| formula | case | method | remark | result |
|---|---|---|---|---|
| pseudomorphic Al0.25Ga0.75N/GaN(0001) | Ga atom (bonded to 3 N at 1.96 to 2.06 Å and 1 Ga at 2.76 Å; 2.3 Å from the defect's centre; 0.9 Å into the GaN from the interface at the Ga face (0001) of GaN) at an N vacancy with added F (charge 0; 2.2 Å into the GaN from the interface at the Ga face (0001) of GaN) in a stack | HSE06 ΔSCF | atoms' shifts narrowly missed their lab check; one small model of the interface; the alloy is an ordered stand-in | Ga 2p core-level shift relative to the same atom in the defect-free structure -0.32 eV |
| amorphous Ga-Zn oxide (Ga:Zn = 2:1) | Ga atom (neighbours O at 1.80, 1.81 and 1.86 Å; H at 1.61 Å; nearest metal Ga at 3.04 Å; 1.61 Å from the defect) at an O vacancy holding one H (charge +1; as H on metal; the missing O was bonded to 3 Ga; nearest metals Ga at 1.7 Å, Ga at 2.1 Å, Ga at 3.0 Å, Ga at 3.0 Å and Zn at 3.1 Å) | LAK ΔSCF on r2SCAN geometries | not checked against measurements; a learned potential made the glass; without the cell's charged background, about 0.2 eV higher per unit of positive charge | core-electron binding energy shift ΔCEBE of Ga 2p from the Ga mean in the defect-free film 0.18 eV |
| amorphous In-Ga-Zn-O (In:Ga:Zn = 1:2:1) | Ga atom (with a share of the trapped electrons; neighbours O at 1.85, 1.92 and 1.97 Å; nearest metal Zn at 2.44 Å; 1.44 Å from the defect) at an O vacancy with one H 2.4 Å away (charge -1; as H on metal; the missing O was bonded to 3 Ga; the metals nearest to the vacant site are Ga at 1.4 Å, Zn at 2.0 Å, Ga at 2.3 Å, Zn at 3.0 Å and Ga at 3.2 Å) | LAK ΔSCF on r2SCAN geometries | not checked against measurements; a learned potential made the glass; metals trap two of the electrons, and in HSE06 such forms are almost never as stable as charge +1; without the cell's charged background, about 0.2 eV higher per unit of positive charge | core-electron binding energy shift ΔCEBE of Ga 2p from the Ga mean in the defect-free film -0.59 eV |
| amorphous In-Ga-Zn oxide (In:Ga:Zn = 1:4:1) | Ga atom (neighbours O at 1.80, 1.84, 1.88 and 1.90 Å; nearest metal Ga at 2.87 Å; 1.88 Å from the defect) at an O vacancy (charge +2; the missing O was bonded to 2 Ga and 1 Zn; nearest metals Ga at 1.9 Å, Zn at 2.1 Å, Ga at 2.6 Å, Ga at 3.4 Å and Ga at 3.4 Å) | LAK ΔSCF on r2SCAN geometries | not checked against measurements; a learned potential made the glass; includes a lasting rearrangement of the glass; without the cell's charged background, about 0.2 eV higher per unit of positive charge | core-electron binding energy shift ΔCEBE of Ga 2p from the Ga mean in the defect-free film 0.36 eV |
| GaN | lithium–arsenic complex (Li_Ga–As_N), charge -2, atom: Ga with 3 N at 1.96 Å and 1 As at 2.26 Å, 2.3 Å from the defect | PBEsol ΔSCF on r2SCAN geometries | such values missed their lab check, which had only other elements | Ga 2p core-electron binding energy shift (ΔCEBE) relative to the pristine lattice -1.00 eV |
| amorphous Ga-Zn oxide (Ga:Zn = 5:1) | Ga atom (with a share of the trapped electrons; neighbours O at 1.89, 1.95, 2.01 and 2.06 Å; nearest metal Ga at 2.48 Å; 1.63 Å from the defect) at an O vacancy with one H 2.9 Å away (charge -1; as H on metal; the missing O was bonded to 3 Ga; the metals nearest to the vacant site are Ga at 1.6 Å, Ga at 1.6 Å, Ga at 2.1 Å, Ga at 3.4 Å and Ga at 3.4 Å) | HSE06 ΔSCF on r2SCAN geometries | not checked against measurements; a learned potential made the glass; metals trap two of the electrons; without the cell's charged background, about 0.2 eV higher per unit of positive charge | core-electron binding energy shift ΔCEBE of Ga 2p from the Ga mean in the defect-free film -0.77 eV |
| amorphous In-Ga-Zn-O (In:Ga:Zn = 3:1:2) | Ga atom (with a share of the trapped electrons; neighbours O at 1.92, 1.94 and 2.05 Å; nearest metal In at 2.87 Å; 2.45 Å from the defect) at interstitial H (charge -1; as a hydroxyl; nearest metals Ga at 2.4 Å, Ga at 2.5 Å, In at 2.6 Å, In at 2.7 Å and Zn at 3.2 Å) | r2SCAN ΔSCF | not checked against measurements; a learned potential made the glass; it may ionize in a larger cell; metals trap two of the electrons, and in HSE06 such forms are almost never as stable as charge +1; without the cell's charged background, about 0.2 eV higher per unit of positive charge | core-electron binding energy shift ΔCEBE of Ga 2p from the Ga mean in the defect-free film -0.55 eV |
| amorphous InGaZnO4 (cooled at 3 K/ps) | nearest metal to an H on metal at an O vacancy holding one H (charge -1; with two electrons trapped on metals) | r2SCAN ΔSCF | not checked against measurements; a learned potential made the glass; without the cell's charged background, about 0.2 eV higher per unit of positive charge; most sites may ionize in a larger cell; some sites include a lasting rearrangement of the glass; most sites are probably less stable than at charge +1 | Ga 2p ⟨ΔEb⟩ over 7 Ga sites (zero at the mean Ga binding energy of the film without defects) -0.19 eV; minimum Ga 2p core-level shift (CLS) across 7 Ga sites, referenced to the mean Ga binding energy in the defect-free film -0.63 eV; Ga 2p binding energy minus its mean over Ga atoms in the defect-free film, highest of 7 sites where the atom in question is Ga 0.16 eV |
| amorphous In-Ga oxide (In:Ga = 3:1) | Ga atom (neighbours O at 1.78, 1.83, 1.84 and 1.93 Å; nearest metal In at 3.02 Å), defect-free, quenched sample 6 | HSE06 ΔSCF on r2SCAN geometries | not checked against measurements; a learned potential made the glass | core-electron binding energy shift ΔCEBE of Ga 2p from the Ga mean in the defect-free film 0.01 eV |
| gallium zinc oxide (amorphous, 1 Ga per 5 Zn) | Ga atom (neighbours O at 1.84, 1.86 and 1.87 Å; H at 1.62 Å; nearest metal Zn at 3.04 Å; 1.62 Å from the defect) at an O vacancy holding one H (charge -1; as H on metal; the missing O was bonded to 2 Ga and 1 Zn; nearest metals Ga at 1.6 Å, Zn at 2.0 Å, Ga at 2.9 Å, Zn at 3.0 Å and Zn at 3.3 Å) | HSE06 ΔSCF on r2SCAN geometries | not checked against measurements; a learned potential made the glass; metals trap two of the electrons, and in HSE06 such forms are almost never as stable as charge +1; without the cell's charged background, about 0.2 eV higher per unit of positive charge | core-electron binding energy shift ΔCEBE of Ga 2p from the Ga mean in the defect-free film 0.49 eV |